Simulation summary

Task: estimate the ωB97M-V//r²SCAN+rVV10 result for H2 adsorbed on amorphous SiO2 with 4.1 OH per nm², carrying the product of O-H* + Mo(PhEt)2 → O-Mo(PhEt)(PhEt·H)* (1.45 nm² of surface per supercell) (remark: not checked against measurements; one patch of a glass that a learned potential made; the precursor's own reaction is doubtful; the slab has a lower form).
Answer: E_ads of the molecule (negative = bound) -0.09 eV